First-principles data

formula	space group	functional	remark	result	expt.
MnGe2F6	C2/c	r2SCAN+U+rVV10	-	average volume per atom 16 A^3/atom	-
Ba2Pd4Zn3Ga	P-4m2	r2SCAN meta-GGA	-	hyperbolic spectral bandwidth Δ(ħω) 0.00 eV; mean imaginary dielectric constant ε₂ due to interband transitions at wavelengths of 800 to 2500 nm 40	-
C13H20ClN3O2	P-1	r2SCAN+rVV10	-	electron effective mass m_n* (density of states) 5.9 m_e; effective density of states in the conduction band at 300 K 3.6e+20 cm⁻³; energy separation to the next conduction band 0.34 eV; hole DOS effective mass 14 m_e; valence band effective density of states N_v at 300 K 1.3e+21 cm⁻³; valence-band separation E_v1 − E_v2 0.11 eV	-
PtZnSi	Pnma	r2SCAN meta-GGA	-	interband imaginary permittivity ε″ at 3 eV 12; interband imaginary permittivity ε″ at 5 eV 9.4	-
LaMoB3	P21/m	r2SCAN meta-GGA	-	elastic constant C11 353 GPa; elastic constant C12 74.4 GPa; elastic constant C13 98.1 GPa; elastic constant C22 421 GPa; elastic constant C23 68.3 GPa; elastic constant C33 321 GPa	-
TlIn2AlF6	P-1	r2SCAN meta-GGA	-	average volume per atom 17 A^3/atom	-
BiCuGe2O6	C2/c	r2SCAN meta-GGA	-	average volume per atom 14 A^3/atom	-
CaNiSb	I4_1md	r2SCAN meta-GGA	-	electric field gradient (EFG) V_zz at calcium nuclei -0.17 ×10²¹ V/m²; (V_xx − V_yy)/V_zz at the Ca site 0.22; unsigned quadrupole coupling constant (QCC) of Ca 0.164 MHz; maximum calcium nuclear quadrupole resonance (NQR) frequency 0.035 MHz; electric field gradient (EFG) V_zz at nickel nuclei 1.49 ×10²¹ V/m²; (V_xx − V_yy)/V_zz at the Ni site 0.34	-
Tl2ThPuSe4	P2/m	r2SCAN+rVV10	-	average volume per atom 30 A^3/atom	-
Sc6Fe2Si	Immm	r2SCAN meta-GGA	-	per-atom electron population of the occupied Sc(3d) states 1.9; band center ε_3d − E_F of occupied Sc states -1.44 eV; per-atom electron population of the occupied Fe(3d) states 6.9; band center ε_3d − E_F of occupied Fe states -2.24 eV; per-atom electron population of the occupied Si(3p) states 3.5; band center ε_3p − E_F of occupied Si states -2.59 eV	-
C4H4Mn3O10P2	P-1	HSE06 hybrid DFT	-	calculated bandgap energy 4.8 eV	-
Rb2Cu3CrF12	C2/m	r2SCAN+U	-	magnetisation μ_0M 0.13 T	-
Sr2InSn2	C2/m	r2SCAN meta-GGA	-	ε′(633 nm) 7.2; imaginary part of the dielectric function at 633 nm 19	-
SrCuMnSe3	P2_1/m	r2SCAN meta-GGA	-	ρλ along the worst axis 83.8 ×10⁻¹⁶ Ω m²; transport spin polarization P_t 86 %	-
CaCuZn3	Cmcm	r2SCAN meta-GGA	-	per-atom electron population of the occupied Cu(3d) states 9.8; band center ε_3d − E_F of occupied Cu states -3.26 eV; per-atom electron population of the occupied Zn(3d) states 10; band center ε_3d − E_F of occupied Zn states -7.54 eV	-
KCr3(SO4)2(OH)6	R-3m	r2SCAN+U	-	Curie–Weiss θ -19 K	Curie-Weiss temperature -54 K (jarosite)
Pd5CuAg4	P4/mmm	r2SCAN meta-GGA	-	nearest-neighbour Pd–Cu distance 2.60 Å; closest Ag–Ag contact distance 2.82 Å; closest Pd–Pd contact distance 2.82 Å	-
Sr2Cu4SnSb3	P-4m2	r2SCAN meta-GGA	-	ε′(633 nm) 7.2; imaginary part of the dielectric function at 633 nm 6.4	-
UO2(HSO4)2	P2_1/c	r2SCAN meta-GGA	-	per-atom electron population of the occupied U(6d) states 1.7; occupied U 6d band centre relative to the VBM -3.37 eV; per-atom electron population of the occupied U(5f) states 2.6; occupied U 5f band centre relative to the VBM -1.29 eV; per-atom electron population of the occupied H(1s) states 0.4; occupied H 1s band centre relative to the VBM -8.43 eV	-
HfV2Se6	C2/m	r2SCAN+rVV10	metallic, and in good metals electrons carry most of the heat	B/G ratio 1.98; P-wave velocity V_P 3.13 km/s; shear sound velocity 1.72 km/s; v_m 1.91 km/s; Debye temperature 201 K; minimum lattice thermal conductivity 0.46 W/m·K	-
IrPtZn4Si2	P-6m2	r2SCAN meta-GGA	-	ε′(633 nm) 6.6; imaginary part of the dielectric function at 633 nm 12	-
Li3Y2PuSe6	C2/m	r2SCAN meta-GGA	-	net magnetic moment μ 0.0 Bohr magnetons per atom	-
ordered Ba0.2Sr0.8Mg	P4/mmm	r2SCAN meta-GGA	-	electric field gradient (EFG) V_zz at barium nuclei -3.76 ×10²¹ V/m²; (V_xx − V_yy)/V_zz at the Ba site 0.00; unsigned quadrupole coupling constant (QCC) of Ba 21.4 MHz; maximum barium nuclear quadrupole resonance (NQR) frequency 10.7 MHz	-
NiAu2Sn4	R-3m	r2SCAN meta-GGA	-	density of states at the Fermi energy 0.45 per eV per atom	-
ScRuGa	P-62m	r2SCAN meta-GGA	-	ε′(633 nm) 10; imaginary part of the dielectric function at 633 nm 24	-
ordered AgInTe1.5Se0.5	C2	r2SCAN+rVV10	-	effective electron mass at 2° to the a direction 0.067 m_e; electron effective mass m_e* at 2° from the (001) normal 0.077 m_e; electron mass parallel to the b-axis 0.081 m_e	-
CuCrF5	C2/c	r2SCAN+U	-	nearest-neighbour Cu–F distance 1.85 Å; nearest-neighbour Cr–F distance 1.89 Å	-
Ta2NbW2Mo4	C2/m	r2SCAN meta-GGA	-	elastic constant C46 1.2 GPa	-
Cu8ZnAl2	P-1	r2SCAN meta-GGA	-	interband imaginary permittivity ε″ at 3 eV 12; interband imaginary permittivity ε″ at 5 eV 6.5	-
K2MnU2S6	C2/m	r2SCAN+rVV10	-	average volume per atom 27 A^3/atom	-
LaPN2	C2/c	r2SCAN meta-GGA	-	elastic constant C11 183 GPa; elastic constant C12 46.0 GPa; elastic constant C13 83.9 GPa; elastic constant C22 147 GPa; elastic constant C23 43.7 GPa; elastic constant C33 127 GPa	-
LaCu2In	Fm-3m	r2SCAN meta-GGA	-	Bader volume averaged over La sites 21.0 Å^3; Bader volume averaged over Cu sites 18.1 Å^3; Bader volume averaged over In sites 23.2 Å^3	-